We ran r²SCAN+rVV10 on the reaction O-H* + VOCl3 → O-VOCl2* + HCl (first ligand exchange) on α-cristobalite SiO2(101) with 4.9 single Si-OH groups per nm² (1.63 nm² surface cell) and found that its V-O internuclear distance across the new bond in the optimized product structure is 1.74 angstrom.